Computed values

PbCl2-type thorium(IV) oxide by DFT-r2SCAN -> electronic permittivity 5.00, lowest optical vibration at Γ 60 cm⁻¹, highest vibration at Γ, with the longitudinal shift 617 cm⁻¹, mean frequency of the polar vibrations 172 cm⁻¹ [experiment: ThO2 (Fm-3m): electronic permittivity = 4.3 (square of refractive index above lattice frequencies)]
SbSI (antimony sulphoiodide) (space group No. 156) by DFT-r2SCAN -> electronic permittivity 10.07 [experiment: SbSI (phase not stated): electronic permittivity = 10 (along c, 295 K)]
KLiTiO3 (space group No. 15) by DFT-HSE06 -> electronic permittivity 3.19, lowest optical vibration at Γ 77 cm⁻¹, highest vibration at Γ, with the longitudinal shift 905 cm⁻¹
PaSbO4 (space group No. 141) by DFT-r2SCAN -> electronic permittivity 7.30, lowest optical vibration at Γ -86 cm⁻¹, highest vibration at Γ, with the longitudinal shift 642 cm⁻¹
NaHoTi2O6 (space group No. 26) by DFT-r2SCAN -> electronic permittivity 5.27, lowest optical vibration at Γ 113 cm⁻¹, highest vibration at Γ, with the longitudinal shift 864 cm⁻¹, mean frequency of the polar vibrations 189 cm⁻¹
Li2CdF4 (space group No. 12) by DFT-r2SCAN -> electronic permittivity 2.03, lowest optical vibration 70 cm⁻¹, highest vibration at Γ, with the longitudinal shift 623 cm⁻¹, total width of the hyperbolic ranges 328 cm⁻¹, lowest polar vibration 107 cm⁻¹
BaLaCuS3 (space group No. 11) by DFT-r2SCAN -> electronic permittivity 5.62, lowest optical vibration 49 cm⁻¹, highest vibration at Γ, with the longitudinal shift 306 cm⁻¹, frequency of Cu with the other atoms held 112 cm⁻¹
Be2B3P7O24 (space group No. 81) by DFT-r2SCAN -> electronic permittivity 2.14
Cd2P3I (space group C2/c) by DFT-r2SCAN -> electronic permittivity 9.26
Au3ScBr6 (space group No. 149) by DFT-r2SCAN -> electronic permittivity 4.49, lowest optical vibration 33 cm⁻¹, highest vibration at Γ, with the longitudinal shift 254 cm⁻¹, largest principal refractive index 2.34, largest principal Born charge of Sc 5.16 e
Sr3Ru(CN)4 (space group No. 1) by DFT-r2SCAN -> electronic permittivity 5.14
Zr5Ti9S28 (space group No. 10) by DFT-r2SCAN -> electronic permittivity 12.10